First-principles data

Al3CuTi2 in R-3m, No. 166 / BEEF-vdW / density of states within about 0.4 eV of the Fermi level: 0.886 states/eV per atom
Co2Ga2Sn in P-3m1, Si substituting for Ga, 25% Si / GGA-PBEsol / density of states within about 0.4 eV of the Fermi level: 0.598 states/eV per atom
B6CaW2 in Immm, No. 71, neutral N interstitial (N_i), 27-atom cell / HSE06 hybrid DFT / density of states within about 0.4 eV of the Fermi level: 0.217 states/eV per atom
Se8Ta3W in Cm, No. 8 / rMGGAC / density of states within about 0.4 eV of the Fermi level: 0.407 states/eV per atom